Calculated properties

optB88-vdW//rev-vdW-DF2 gives cleavage of fluorine from surface-bound SiF₃, with SiF₂ and F both staying adsorbed, on tetragonal MoSi₂(112) terminated by silicon (remark: the same calculation in rev-vdW-DF2 missed its lab check) a barrier height from the adsorbed reactant to the transition state of 0.48 eV.

rev-vdW-DF2 with HSE06 band edges gives P replacing O (P_O) in triclinic ZrHfO₄ (space group #2) (an ordered alloy, on the 2i site with 1 Hf + 2 Zr + 1 O neighbours at a mean 2.20 Å, with the pure elements as reservoirs) (remark: not checked against measurements) a formation energy with the Fermi level at midgap of 7.09 eV and a q minimizing the formation energy E_f(q) at E_F = E_g/2 above the VBM of 3 e.

rev-vdW-DF2 with HSE06 band edges gives As replacing Cd (As_Cd) in cubic CdS (space group #216) (with the pure elements as reservoirs) (remark: not checked against measurements) a formation energy with the Fermi level at midgap of 1.75 eV and a q minimizing the formation energy E_f(q) at E_F = E_g/2 above the VBM of 1 e.

r2SCAN predicts that a Zn atom (bonded to 4 O; 3.63 Å from the defect) at interstitial H (charge -1; as a hydroxyl; nearest metals Zn at 2.4 Å, Zn at 2.5 Å, In at 2.6 Å, Zn at 2.7 Å and In at 2.9 Å) in amorphous In-Zn-O with In:Zn = 1:5 (remark: not checked against measurements; a learned potential made the glass; it may ionize in a larger cell; metals trap two of the electrons, and in HSE06 such forms are almost never as stable as charge +1; without the cell's charged background, about 0.2 eV higher per unit of positive charge; with the core hole its sign may differ) has a Zn 1s binding energy shift without final-state effects, relative to the Zn average in the defect-free film of -0.30 eV and a Zn 1s binding energy shift without final-state effects, relative to the same atom in the absence of the defect of 0.08 eV.

HSE06-D3(BJ)//r²SCAN+rVV10 gives the reaction SiH3(g) + Cl* → SiH3Cl(g) (abstraction by a radical) at a surface Si atom on Cl-Si(111) surface (1.15 nm² cell) (remark: its k-points omit Γ, so the gap may be too wide) a computed thin-slab band gap including surface states before the reaction of 1.62 eV, a highest occupied level of the slab relative to the vacuum level before the reaction of -6.32 eV, an E_LUMO − E_vac of the slab before reaction of -4.70 eV, a computed transition-state bandgap of the thin slab with surface states included of 0.65 eV, a computed energy gap of the reacted thin slab including surface states once any gaseous product has left of 1.51 eV and an energy of the slab's highest occupied state with respect to vacuum after reaction and desorption of any gaseous byproduct of -6.31 eV.

r2SCAN gives a Zn atom (bonded to 4 O; 3.30 Å from the defect) at an O vacancy holding one H (charge -1; as H on metal; the missing O was bonded to 1 In and 2 Zn; nearest metals Zn at 1.9 Å, In at 2.2 Å, Zn at 2.4 Å, Ga at 3.0 Å and Zn at 3.5 Å) in InGaZnO₄ in the amorphous phase (remark: not checked against measurements; a learned potential made the glass; metals trap two of the electrons, and in HSE06 such forms are almost never as stable as charge +1; without the cell's charged background, about 0.2 eV higher per unit of positive charge; with the core hole its sign may differ) a Zn 1s binding energy shift without final-state effects, relative to the Zn average in the defect-free film of 0.23 eV and a Zn 1s binding energy shift without final-state effects, relative to the same atom in the absence of the defect of 0.11 eV.

HSE06-D3(BJ)//r²SCAN+rVV10 predicts that the etch step (*O)3Si(OCH3) + HCl(g) → (*O)3SiCl + CH3OH(g) (HCl replacing OCH3) on low-cristobalite SiO₂(101) carrying 4.9 single silanol (≡Si–OH) sites per nm² (1.63 nm² cell) (remark: r2SCAN+rVV10 missed its lab check on barriers) has an E_a (from the adsorbed state) of 1.27 eV, a relative TS energy (separated reactants = 0) of 0.79 eV and an E(TS) − E(adsorbed products) of 0.90 eV.

r²SCAN+rVV10 gives HfCl₄ on NH₂/NH-covered amorphous Si₃N₄ (4.3 and 4.3 per nm², respectively) (coverage 0.86 per nm², intact) (remark: one small patch, and a learned potential made the glass; the surface is metastable, as it has a lower form) a net Bader charge of the adsorbate of -0.20 e and a change in vacuum level on adsorption of 1.71 eV.

harmonic transition-state theory on rev-vdW-DF2 gives Pt(CH₃)(CO) dissociation into Pt(CH₃) and CO on the Si-terminated (011) surface of PtSi (lattice axes b < a < c) (remark: this method missed its lab check on barriers) a log₁₀(k_−1/s⁻¹), reverse step, per site with θ = 1 for each reacting adsorbate, T = 300 °C of 9.8.

HSE06 + Boltzmann transport with a constant mean free path gives cubic Bi₂Pt₃Se₂ (space group #199) (r2SCAN structure) (remark: the same calculation in r2SCAN missed its lab check) a normal Hall coefficient at 295 K (low field, negative for n-type conduction) of 2.19 ×10⁻¹⁰ m³/C.

optB88-vdW//r²SCAN+rVV10 gives the reaction O-H* + AlMe2(OiPr) → O-AlMe2* + iPrOH (AlMe2(OiPr) = isopropoxodimethylaluminium) at a full inhibitor layer of acetic acid (bound by AcOH + OH* → C2H3O2* + H2O; 5.4 per nm²) on a-Al₂O₃ with a surface OH coverage of 7.2 per nm² (1.11 nm² cell) (remark: not checked against measurements; one patch of a glass that a learned potential made; the reference layer relaxed to a lower form; the slab has a lower form) an E_TS − E(separated reactants) of 1.01 eV, an activation barrier relative to the adsorbed state of 2.54 eV, a change in transition-state energy due to the inhibitor (inhibited − uninhibited, most favorable site on each) of 3.42 eV, an E(adsorbed products) − E(separated reactants) of 0.59 eV and a reaction energy from the separated reactants to the separated products of 0.54 eV.

HSE06 on r²SCAN geometries predicts that an O atom (bonded to 1 In and 2 Ga; 2.50 Å from the defect) at an O vacancy holding one H (charge -1; as H on metal; the missing O was bonded to 1 In and 3 Ga; nearest metals Ga at 1.5 Å, Ga at 2.1 Å, Ga at 2.1 Å, In at 2.3 Å and In at 3.5 Å) in amorphous In-Ga-O with In:Ga = 1:5 (remark: such values missed their lab check; a learned potential made the glass; metals trap two of the electrons, and in HSE06 such forms are almost never as stable as charge +1) has a ¹⁷O C_Q of 3.51 MHz.